Simulation summary

| formula | symmetry | method | remark | energy of mixing from ZnGeO3 and ZnSiO3 in the Pnma structure [meV/atom] |
|---|---|---|---|---|
| Zn4Si3GeO12 | P-1 | DFT-HSE06 | doubtful: it includes the strain energy of another functional's geometry | 5.478 |
| Zn4SiGe3O12 | P-1 | DFT-HSE06 | doubtful: it includes the strain energy of another functional's geometry | 5.078 |